Computed values

| Formula | Space group | Case | Functional | Remark | Result |
|---|---|---|---|---|---|
| amorphous In-Ga oxide (In:Ga = 1:1) | - | O atom (bonded to 1 In and 3 Ga; 2.39 Å from the defect) at an O vacancy holding one H (charge +1; as H on metal; the missing O was bonded to 2 In and 2 Ga; nearest metals In at 2.2 Å, Ga at 2.4 Å, Ga at 2.4 Å, In at 2.8 Å and Ga at 3.4 Å) | DFT-r2SCAN | such values missed their lab check; a learned potential made the glass; the sign means little, as η is near 1 | C_Q(¹⁷O) 4.60 MHz; EFG tensor asymmetry 0.96 |
| gaseous V(SH)3⁻ | - | quartet, anion of: tris(sulfanyl)vanadium | ωB97X-D3(BJ) | - | V–S distance (center to ligand) 2.369 angstrom; smallest S–V–S bond angle 119 °; maximum bond angle θ(S-V-S) 121 ° |
| CH3CHCH(a) → CH3CHC(a) + H(a) on the Co(0001) facet | - | - | harmonic transition-state theory on rev-vdW-DF2 | this method missed its lab check on barriers | log10(k_1/s⁻¹), forward step, T = 200 °C 11.3; log10(k_1/s⁻¹), forward step, T = 300 °C 11.7; log10(k_1/s⁻¹), forward step, T = 400 °C 11.9; log10 of the reverse rate coefficient in s⁻¹ per surface site at 300 °C, for unit coverages of the reacting species 8.4 |
| YCu4In | F-43m | r2SCAN structure | LAK + Boltzmann transport with a constant mean free path | the same calculation in r2SCAN missed its lab check; its Fermi surface is small, so slight doping could change this greatly | Hall carrier density at 295 K from the absolute value of the average Hall coefficient 0.0892 ×10²² cm⁻³; Hall mobility at 295 K normalized to a 1 nm mean free path 1.93 cm2/V·s |
| interstitial O in a bcc W Σ27 (1 -4 1)/(-11 -4 5) asymmetric GB with 35.4° misorientation | - | site ranked 46 of 88 from the most stable by a learned potential, 0.78 solute atoms per nm² | DFT-r2SCAN | it moved off that site as it relaxed | nearest-neighbor O-W distance (shortest) 2.07 angstrom; q_Bader(O solute) -1.27 e; Voronoi cell volume of the O solute 10.8 Å3 |
| SiHCl* → SiCl* + H* on Co/Si-terminated CoSi(100) | - | - | harmonic transition-state theory on r²SCAN+rVV10//rev-vdW-DF2 | the same calculation in rev-vdW-DF2 missed its lab check on barriers; the slab's lower magnetic state isn't used | log10(k_1/s⁻¹), forward step, T = 200 °C 11.2; log10(k_1/s⁻¹), forward step, T = 300 °C 11.6; log10(k_1/s⁻¹), forward step, T = 400 °C 11.9; log10 of the reverse rate coefficient in s⁻¹ per surface site at 300 °C, for unit coverages of the reacting species 12.7 |
| non-crystalline In-Zn oxide of metal composition In:Zn = 2:1 | - | In atom (bonded to 5 O; 3.90 Å from the defect) at interstitial H (charge -1; as H on metal; nearest metals Zn at 1.7 Å, In at 2.0 Å, Zn at 2.7 Å, In at 2.8 Å and In at 3.2 Å) | DFT-r2SCAN | such values missed their lab check, which had only other elements; a learned potential made the glass; usually not the lowest form at this charge | C_Q (e²qQ/h) of ¹¹⁵In -202 MHz; EFG tensor asymmetry 0.47 |
| BH3 adsorbed on the clean NiAl(110) surface | - | coverage 1.08 per nm², intact | r²SCAN+rVV10 | this method missed its lab check | adsorption energy per half B2H6 molecule consumed, free B2H6 as reference -0.78 eV |
| gaseous SnH3(SMe) | - | - | PBE0-D3(BJ) | - | μ 1.47 D; energy of the highest occupied molecular orbital -6.73 eV; calculated HOMO–LUMO gap 6.14 eV; ZPE correction to the electronic energy 154.8 kJ/mol; absolute entropy at 298 K (standard state) 337 J/(mol K); harmonic wavenumber of the most intense infrared absorption 1928 cm^-1 |
| aqueous species Ti(OH)(H2O)5²⁺ | - | octahedral, doublet | B3LYP-D4/C-PCM with no outer waters | - | harmonic frequency of the highest-energy normal mode 3825 cm^-1 |
| monolayer MoS2, with one top S in 16 missing | - | etch step SF6(g) → F (on 3 Mo) + SF5 (near the surface, with no covalent bond to it), where the SF5 is held as an anion (SF6 breaking its S-F bond), 1.40 nm² cell | RPBE//r²SCAN+rVV10 | not checked against measurements | reaction barrier measured from the adsorbed initial state 1.02 eV; energy of the transition state with respect to the infinitely separated reactants 1.16 eV; reverse barrier height 1.52 eV; overall E_a (max. rise from any state to a later state) 1.16 eV |
| transition state for conversion of TiCl4 and N2H4 into Ti(NH2NH)Cl3 and HCl by homogeneous vapor-phase protonolysis | - | singlet path | ωB97X-D3(BJ) | - | forming H–Cl bond length 1.75 angstrom; forming-bond H-Cl Mayer BO 0.40 |
| the reaction Ru(EtCp)* → Ru(cyclo[C(CH2CH2)CHCHCHCH])* + H* on Ru(10-11) | - | - | harmonic transition-state theory on rev-vdW-DF2 | this method missed its lab check on barriers | log10(k_1/s⁻¹), forward step, T = 200 °C 7.0; log10(k_1/s⁻¹), forward step, T = 300 °C 7.9; log10(k_1/s⁻¹), forward step, T = 400 °C 8.6; log10 of the reverse rate coefficient in s⁻¹ per surface site at 300 °C, for unit coverages of the reacting species 5.6 |
| gaseous HfBr⁺ | - | singlet, cation of: hafnium monobromide | B2GP-PLYP-D3(BJ)//ωB97X-D3(BJ) | - | E(triplet) − E(singlet) 0.20 eV |
| polar orthorhombic (Pca21) HfO2 with Al on 6.25% of the cation sites and V on 6.25% of the cation sites | - | stress-free, one quasi-random Hf28Al2V2O64 cell, single domain, axis 1 the long one and 3 along the polarization as counted from fluorite | DFT-HSE06 | not checked against measurements; the polar phase is strongly distorted | thin-film piezoelectric coefficient d33,f along c, substrate-clamped -9.12 pm/V |
| gas-phase ion-pair formation e⁻ + P(NMe2)2 → P(NMe2)⁺ + NMe2⁻ + e⁻ | - | - | r²SCAN-D4//ωB97X-D3(BJ) | not checked against measurements | thermodynamic energy threshold E_thr at 0 K 9.05 eV |
| diamond cubic elemental silicon | Fd-3m, no. 227 | interstitial Ni, neutral, 1e20 defects/cm³ | PBEsol (partly with r²SCAN force constants) + T-matrix and Boltzmann transport | the same calculation in r2SCAN missed its lab check; rough, as an atom is too loosely held to be harmonic | κ_L (300 K, boundary MFP 20 nm) 11.9 W/mK; κ_L (300 K, boundary MFP 100 nm) 21.6 W/mK; κ_L (300 K, boundary MFP 1000 nm) 32.9 W/mK |
| hexagonal LaGaBi2 | P6/mmm, no. 191 | r2SCAN structure | DFT-r2SCAN | without dispersion, so weakly bound layers or chains may lie too far apart | ρ₀λ product along a (constant mean free path approximation) 50.2 ×10⁻¹⁶ Ω m²; ρλ along the c axis at constant λ 19.0 ×10⁻¹⁶ Ω m²; resistivity times electron mean free path (same λ for all states, from the directional mean of the conductivity) 32.5 ×10⁻¹⁶ Ω m² |
| a-In–Ga–Zn–O with cation ratio In:Ga:Zn = 4:1:1 | - | O atom (bonded to 2 In and 1 Ga; 2.47 Å from the defect) at an O vacancy holding one H (charge +1; as H on metal; the missing O was bonded to 3 In and 1 Ga; nearest metals In at 2.2 Å, In at 2.2 Å, In at 2.3 Å, Ga at 2.4 Å and In at 3.1 Å) | DFT-r2SCAN | such values missed their lab check; a learned potential made the glass | C_Q(¹⁷O) 5.64 MHz; EFG tensor asymmetry 0.42 |
| monoclinic hafnium dioxide | P21/c, no. 14 | B substituting for Hf, charge +1, spin 1, about C1 symmetry, nucleus: O with 3 Hf at 2.21 to 2.28 Å and 2 O at 2.51 to 2.53 Å, with the most spin | PBEsol on HSE06 geometries | a lower, rearranged state exists | ¹⁷O hyperfine coupling (A_xx + A_yy + A_zz)/3 -11.9 MHz; anisotropic part b of the ¹⁷O hyperfine interaction (A∥ = a_iso + 2b) -40.7 MHz; ¹⁷O NQCC -8.41 MHz; Voronoi spin population of the atom 0.557 electrons |
| the gas-phase dissociative ionization e⁻ + PHEt → PEt⁺ + H + 2 e⁻ | - | - | CCSD(T)//ωB97X-D3(BJ) | not checked against measurements | thermodynamic energy threshold E_thr at 0 K 11.38 eV |
| the gas-phase reaction SiCl3CH3 → CH3 + SiCl3 | - | - | CCSD(T)//PBE0-D3(BJ) | not checked against measurements | ΔH_298K of reaction 392.8 kJ/mol |
| Al(CH3)2Br* → Al(CH3)Br* + CH3* on Al-terminated γ-TiAl(110) | - | - | r²SCAN+rVV10//rev-vdW-DF2 | this method puts whole depositions too far uphill; the slab's lower magnetic state isn't used | ΔE_r (each adsorbed species calculated separately) 0.07 eV |
| protonolysis reaction NbCl5(g) + N2H4(g) → Nb(NH2NH)Cl4(g) + HCl(g) | - | - | r²SCAN-D4//ωB97X-D3(BJ) | the same calculation in ωB97M-V missed its lab check on transition metals' reaction enthalpies | 298 K reaction enthalpy -31.7 kJ/mol |